Computed values

| Compound | Space group | System | Theory | Formation enthalpy [eV] |
|---|---|---|---|---|
| Cr3C6Te4 | P-3m1 | point defect V_C[0], at the C-rich extreme | DFT-r2SCAN | 7.63 |
| TlAgHg2S4 | Pmn21 | neutral Ag vacancy, Ag-rich | r2SCAN+rVV10 | 1.20 |
| ScNb3O6 | P6322 | point defect V_Nb[0], at the Nb-rich extreme | DFT-r2SCAN | 3.80 |
| K2Sr14Ge3Te9 | P1 | neutral Te vacancy, Te-rich | r2SCAN+rVV10 | 4.46 |
| Cu3Au-type MnPt3 | - | point defect V_Pt[0], at the Pt-rich extreme | DFT-r2SCAN | 1.83 |
| skippenite (Bi2TeSe2) | R-3m | neutral Te vacancy, Te-rich | r2SCAN+D4 | 2.12 |
| LiGaO2 (lithium gallate) | Pna21 | point defect V_O[0], at the O-rich extreme | DFT-r2SCAN | 4.59 |
| Sr9In2As6Te3 | Pmmn | point defect V_Te[0], at the Te-rich extreme | r2SCAN+rVV10 | 3.92 |
| Zr7RhIn2 | P4/mmm | point defect V_In[0], at the In-rich extreme | DFT-r2SCAN | 3.93 |
| KCdAs | P4/nmm | point defect V_Cd[0], at the Cd-rich extreme | DFT-r2SCAN | 1.59 |
| Ba2HgSe2 | P4/nmm | point defect V_Se[0], at the Se-rich extreme | r2SCAN+rVV10 | 3.27 |
| Na3Li4SrAg2Mg2Te8 | Pm | point defect V_Na[0], at the Na-rich extreme | DFT-r2SCAN | 2.00 |
| Li2Mg30Zn8O39 | P4/mmm | point defect V_O[0], at the O-rich extreme | DFT-r2SCAN | 4.62 |
| CrZr15O6N18 | R3 | point defect V_N[0], at the N-rich extreme | DFT-r2SCAN | -0.53 |
| 27R-silicon carbide | R3m | point defect V_Si[0], at the Si-rich extreme | DFT-r2SCAN | 7.62 |
| Ca4VO5 | I4/m | neutral V vacancy, V-rich | r2SCAN+U | 1.41 |
| FeCo2Pd3 | P4/mmm | point defect V_Fe[0], at the Fe-rich extreme | DFT-r2SCAN | 2.22 |
| Fe2NiPt2Cu | Fdd2 | point defect V_Fe[0], at the Fe-rich extreme | DFT-r2SCAN | 1.78 |
| thenardite-type cadmium orthosilicate | - | point defect V_O[0], at the O-rich extreme | DFT-r2SCAN | 4.89 |
| Mn3Nb8O16 | Cm | point defect V_O[0], at the O-rich extreme | DFT-r2SCAN | 5.34 |
| Ca9As2S6 | P-31m | point defect V_S[0], at the S-rich extreme | DFT-r2SCAN | 5.07 |
| Ni5Al4Si4 | P-43m | point defect V_Ni[0], at the Ni-rich extreme | DFT-r2SCAN | 0.38 |
| CsAsS2 | C2/m | point defect V_As[0], at the As-rich extreme | r2SCAN+rVV10 | 1.35 |
| CrSbSe3 (chromium antimony triselenide) | Pnma | point defect V_Sb[0], at the Sb-rich extreme | r2SCAN+rVV10 | 2.04 |
| Li2Mg3Ni2AlO8 | P-1 | neutral O vacancy, O-rich | r2SCAN+U | 2.70 |
| CsBa7Ir12O38 | R3 | point defect V_O[0], at the O-rich extreme | DFT-r2SCAN | 0.21 |
| Ac3AsSe3 | R3c | point defect V_Se[0], at the Se-rich extreme | DFT-r2SCAN | 4.58 |
| YHfN2 | R-3m | point defect V_N[0], at the N-rich extreme | DFT-r2SCAN | 4.43 |
| Mg2TiO4 (magnesium orthotitanate) | Pnma | point defect V_O[0], at the O-rich extreme | DFT-r2SCAN | 6.49 |
| Sr2ZrTaO6 | P21/c | point defect V_O[0], at the O-rich extreme | DFT-r2SCAN | 6.83 |
| SrZrN2 | R-3m | point defect V_Sr[0], at the Sr-rich extreme | DFT-r2SCAN | 3.79 |
| Cs6Cu3FeTa2Se4S8 | Fddd | neutral Cu vacancy, Cu-rich | DFT-r2SCAN | 1.59 |